Simulation summary

two-atom system of uncharged Te and Xe in free space, lowest electronic state found, relative to the separated-atom limit
functional: scalar-relativistic ωB97M-V
remark: not checked against measurements
interaction potential at an internuclear distance of 3.75 Å: -0.018 eV

system of two uncharged Mo atoms in free space, lowest electronic state found, relative to the separated-atom limit
functional: scalar-relativistic MP2
remark: not checked against measurements; far from CCSD(T), as second order isn't enough
interaction potential at an internuclear distance of 2 Å: -9.166 eV

two-atom system of uncharged In and Ba in free space, lowest electronic state found, relative to the separated-atom limit
functional: scalar-relativistic MP2
remark: not checked against measurements
interaction potential at an internuclear distance of 2.8 Å: -0.042 eV

two-atom system of uncharged Li and Co in free space, lowest electronic state found, relative to the separated-atom limit
functional: scalar-relativistic PBE0
remark: not checked against measurements
interaction potential at an internuclear distance of 0.07 Å: 10046.9 eV
interaction potential at an internuclear distance of 0.1 Å: 5903.6 eV
interaction potential at an internuclear distance of 0.125 Å: 4138.3 eV
interaction potential at an internuclear distance of 0.15 Å: 3040.8 eV
interaction potential at an internuclear distance of 0.2 Å: 1771.4 eV
interaction potential at an internuclear distance of 0.25 Å: 1093.9 eV

an isolated pair of neutral Br and Ru atoms, lowest electronic state found, relative to the separate atoms
functional: scalar-relativistic PBE0
remark: not checked against measurements
interaction potential at an internuclear distance of 0.3 Å: 9516.3 eV
interaction potential at an internuclear distance of 0.35 Å: 6357.1 eV
interaction potential at an internuclear distance of 0.4 Å: 4466.0 eV
interaction potential at an internuclear distance of 0.45 Å: 3221.5 eV
interaction potential at an internuclear distance of 0.5 Å: 2292.9 eV
interaction potential at an internuclear distance of 0.6 Å: 1239.2 eV

two-atom system of uncharged S and Hf in free space, lowest electronic state found, relative to the separated-atom limit
functional: scalar-relativistic LDA
remark: not checked against measurements
interaction potential at an internuclear distance of 0.25 Å: 10656.1 eV
interaction potential at an internuclear distance of 0.3 Å: 6764.9 eV
interaction potential at an internuclear distance of 0.35 Å: 4514.5 eV
interaction potential at an internuclear distance of 0.4 Å: 3128.4 eV
interaction potential at an internuclear distance of 0.45 Å: 2214.6 eV
interaction potential at an internuclear distance of 0.5 Å: 1586.3 eV

two-atom system of uncharged F and Mg in free space, lowest electronic state found, relative to the separated-atom limit
functional: scalar-relativistic LDA
remark: not checked against measurements
interaction potential at an internuclear distance of 0.1 Å: 8207.0 eV
interaction potential at an internuclear distance of 0.15 Å: 4252.6 eV
interaction potential at an internuclear distance of 0.2 Å: 2570.0 eV
interaction potential at an internuclear distance of 0.25 Å: 1669.4 eV
interaction potential at an internuclear distance of 0.3 Å: 1117.7 eV
interaction potential at an internuclear distance of 0.35 Å: 765.2 eV

two-atom system of uncharged Cl and Zr in free space, lowest electronic state found, relative to the separated-atom limit
functional: scalar-relativistic ωB97M-V
remark: not checked against measurements
interaction potential at an internuclear distance of 0.6 Å: 728.8 eV
interaction potential at an internuclear distance of 0.7 Å: 454.9 eV
interaction potential at an internuclear distance of 0.8 Å: 293.8 eV
interaction potential at an internuclear distance of 0.9 Å: 190.2 eV
interaction potential at an internuclear distance of 1 Å: 123.2 eV
interaction potential at an internuclear distance of 1.1 Å: 80.03 eV

two-atom system of uncharged Si and Mo in free space, lowest electronic state found, relative to the separated-atom limit
functional: scalar-relativistic Hartree-Fock
remark: not checked against measurements
interaction potential at an internuclear distance of 0.2 Å: 10759.2 eV
interaction potential at an internuclear distance of 0.25 Å: 6593.6 eV
interaction potential at an internuclear distance of 0.3 Å: 4309.0 eV
interaction potential at an internuclear distance of 0.35 Å: 2983.3 eV
interaction potential at an internuclear distance of 0.4 Å: 2154.5 eV
interaction potential at an internuclear distance of 0.45 Å: 1561.1 eV

an isolated pair of neutral Ar and Ni atoms, lowest electronic state found, relative to the separate atoms
functional: scalar-relativistic MP2
remark: not checked against measurements
interaction potential at an internuclear distance of 1.1 Å: 38.64 eV
interaction potential at an internuclear distance of 1.2 Å: 23.75 eV
interaction potential at an internuclear distance of 2 Å: 0.869 eV
interaction potential at an internuclear distance of 2.2 Å: 0.271 eV
interaction potential at an internuclear distance of 2.8 Å: 0.010 eV

an isolated pair of neutral V and Ru atoms, lowest electronic state found, relative to the separate atoms
functional: scalar-relativistic MP2
remark: not checked against measurements; less sure, as one determinant describes the pair poorly; far from CCSD(T), as second order isn't enough
interaction potential at an internuclear distance of 1.4 Å: 0.150 eV
interaction potential at an internuclear distance of 1.6 Å: -7.820 eV

an isolated pair of neutral Ti and Cd atoms, lowest electronic state found, relative to the separate atoms
functional: scalar-relativistic MP2
remark: not checked against measurements
interaction potential at an internuclear distance of 1.3 Å: 41.62 eV
interaction potential at an internuclear distance of 1.4 Å: 28.74 eV
interaction potential at an internuclear distance of 1.5 Å: 19.87 eV
interaction potential at an internuclear distance of 1.6 Å: 13.84 eV
interaction potential at an internuclear distance of 1.8 Å: 6.743 eV
interaction potential at an internuclear distance of 2 Å: 3.238 eV

two-atom system of uncharged Nb and Pt in free space, lowest electronic state found, relative to the separated-atom limit
functional: scalar-relativistic PBE0
remark: not checked against measurements
interaction potential at an internuclear distance of 0.8 Å: 670.5 eV
interaction potential at an internuclear distance of 0.9 Å: 399.0 eV
interaction potential at an internuclear distance of 1 Å: 240.6 eV

an isolated pair of neutral As and In atoms, lowest electronic state found, relative to the separate atoms
functional: scalar-relativistic PBE0
remark: not checked against measurements
interaction potential at an internuclear distance of 1.3 Å: 45.01 eV
interaction potential at an internuclear distance of 1.4 Å: 28.93 eV
interaction potential at an internuclear distance of 1.5 Å: 18.47 eV
interaction potential at an internuclear distance of 1.6 Å: 11.55 eV
interaction potential at an internuclear distance of 1.8 Å: 3.900 eV
interaction potential at an internuclear distance of 2 Å: 0.679 eV

two-atom system of uncharged V and Sr in free space, lowest electronic state found, relative to the separated-atom limit
functional: scalar-relativistic LDA
remark: not checked against measurements
interaction potential at an internuclear distance of 2 Å: 0.228 eV
interaction potential at an internuclear distance of 2.2 Å: -0.689 eV
interaction potential at an internuclear distance of 2.4 Å: -1.076 eV
interaction potential at an internuclear distance of 2.6 Å: -1.175 eV

two-atom system of uncharged Na and Ir in free space, lowest electronic state found, relative to the separated-atom limit
functional: scalar-relativistic r²SCAN
remark: not checked against measurements
interaction potential at an internuclear distance of 0.25 Å: 8065.3 eV
interaction potential at an internuclear distance of 0.3 Å: 5141.4 eV
interaction potential at an internuclear distance of 0.35 Å: 3440.1 eV
interaction potential at an internuclear distance of 0.4 Å: 2397.0 eV
interaction potential at an internuclear distance of 0.45 Å: 1715.8 eV
interaction potential at an internuclear distance of 0.5 Å: 1246.1 eV

two-atom system of uncharged Mn and As in free space, lowest electronic state found, relative to the separated-atom limit
functional: scalar-relativistic LDA
remark: not checked against measurements
interaction potential at an internuclear distance of 0.6 Å: 724.3 eV
interaction potential at an internuclear distance of 0.7 Å: 434.6 eV
interaction potential at an internuclear distance of 0.8 Å: 266.0 eV
interaction potential at an internuclear distance of 0.9 Å: 162.7 eV
interaction potential at an internuclear distance of 1 Å: 99.33 eV
interaction potential at an internuclear distance of 1.1 Å: 60.96 eV

two-atom system of uncharged Li and Sb in free space, lowest electronic state found, relative to the separated-atom limit
functional: scalar-relativistic r²SCAN
remark: not checked against measurements
interaction potential at an internuclear distance of 0.8 Å: 83.61 eV
interaction potential at an internuclear distance of 0.9 Å: 53.21 eV
interaction potential at an internuclear distance of 1 Å: 34.80 eV
interaction potential at an internuclear distance of 1.1 Å: 23.44 eV
interaction potential at an internuclear distance of 1.2 Å: 16.21 eV
interaction potential at an internuclear distance of 1.3 Å: 11.46 eV

an isolated pair of neutral Rh and Sb atoms, lowest electronic state found, relative to the separate atoms
functional: scalar-relativistic CCSD(T)
remark: not checked against measurements
interaction potential at an internuclear distance of 1.6 Å: 15.45 eV
interaction potential at an internuclear distance of 1.8 Å: 3.675 eV
interaction potential at an internuclear distance of 2 Å: -0.878 eV
interaction potential at an internuclear distance of 2.2 Å: -2.267 eV

two-atom system of uncharged Zr and In in free space, lowest electronic state found, relative to the separated-atom limit
functional: scalar-relativistic ωB97M-V
remark: not checked against measurements
interaction potential at an internuclear distance of 0.7 Å: 975.2 eV
interaction potential at an internuclear distance of 0.8 Å: 579.5 eV
interaction potential at an internuclear distance of 0.9 Å: 354.1 eV
interaction potential at an internuclear distance of 1 Å: 225.2 eV
interaction potential at an internuclear distance of 1.1 Å: 148.0 eV
interaction potential at an internuclear distance of 1.2 Å: 99.43 eV

two-atom system of uncharged Ne and Mn in free space, lowest electronic state found, relative to the separated-atom limit
functional: scalar-relativistic CCSD(T)
remark: not checked against measurements
interaction potential at an internuclear distance of 1.5 Å: 5.525 eV
interaction potential at an internuclear distance of 1.6 Å: 3.723 eV
interaction potential at an internuclear distance of 1.8 Å: 1.862 eV
interaction potential at an internuclear distance of 2 Å: 1.050 eV
interaction potential at an internuclear distance of 2.2 Å: 0.638 eV
interaction potential at an internuclear distance of 2.4 Å: 0.397 eV

two-atom system of uncharged Zr and Lu in free space, lowest electronic state found, relative to the separated-atom limit
functional: scalar-relativistic PBE0
remark: not checked against measurements
interaction potential at an internuclear distance of 1.4 Å: 34.78 eV
interaction potential at an internuclear distance of 1.5 Å: 21.89 eV
interaction potential at an internuclear distance of 1.6 Å: 13.53 eV
interaction potential at an internuclear distance of 1.8 Å: 4.327 eV
interaction potential at an internuclear distance of 2 Å: 0.650 eV
interaction potential at an internuclear distance of 2.2 Å: -0.831 eV

two-atom system of uncharged Ga and Tc in free space, lowest electronic state found, relative to the separated-atom limit
functional: scalar-relativistic ωB97M-V
remark: not checked against measurements
interaction potential at an internuclear distance of 0.7 Å: 604.4 eV
interaction potential at an internuclear distance of 0.8 Å: 359.4 eV
interaction potential at an internuclear distance of 0.9 Å: 223.5 eV
interaction potential at an internuclear distance of 1 Å: 141.8 eV
interaction potential at an internuclear distance of 1.1 Å: 90.50 eV
interaction potential at an internuclear distance of 1.2 Å: 58.11 eV

two-atom system of uncharged Fe and Ag in free space, lowest electronic state found, relative to the separated-atom limit
functional: scalar-relativistic Hartree-Fock
remark: not checked against measurements
interaction potential at an internuclear distance of 2.2 Å: 0.744 eV